First-principles data

Task: estimate the ωB97X-D3(BJ) result for gaseous ScCl3(py) (name: trichloro(pyridine)scandium).
Answer: Sc partial atomic charge (Hirshfeld) 0.47 e, Hirshfeld charge per Cl atom -0.27 e and Hirshfeld group charge of pyridine 0.35 e